## Au4S4IBr3 [P1]
optB88-vdW results
electron effective mass: 0.58 electron masses

## O₂SrTeZr [P4mm]
rSCAN results
electron effective mass: 0.42 electron masses

## I₅InK₂ [C2]
r²SCAN+D4 results
electron effective mass: 0.54 electron masses

## AlF₆Ir [R-3]
vdW-DF2 results
electron effective mass: 4.12 electron masses

## O₅RbSr₂Ta [Immm]
BLYP results
remark: doubtful
electron effective mass: 1.16 electron masses

## K₆O₂Te [P-31m]
LDA results
electron effective mass: 0.33 electron masses

## C₃Lu₄ [I-43d]
HISS results
electron effective mass: 0.25 electron masses

## GaIrLiNb [F-43m]
r2SCAN results
electron effective mass: 0.30 electron masses

## RbLi2Sb [Amm2]
LMBJ results
electron effective mass: 0.32 electron masses

## BiAlF6 [R-3]
r²SCAN+D4 results
electron effective mass: 0.96 electron masses

## Cs₂F₅Ni [P4/mmm]
PBEsol results
remark: doubtful
electron effective mass: 6.40 electron masses

## HfTeSe2S2 [P-1]
r²SCAN+D3(BJ) results
remark: doubtful
electron effective mass: 0.18 electron masses